Calculated properties

vitreous WO3, reaction W-O + HBr → W-Br + H-O of one molecule with one W-O bond, at one 1.69 Å bond picked as typical, with the attacked W bonded to 5 O, and the leaving O to 1 W, with the molecule beside it, before it reacts
functional: r2SCAN+rVV10
remark: a learned potential made the glass; its cells are open ones, with large voids
internuclear distance r between the attacked tungsten and the leaving oxygen: 1.70 Å
r(W_attacked–Br_molecule): 4.72 Å
Br(molecule)–H(transferred) distance: 1.43 Å
leaving O–transferred H separation: 2.01 Å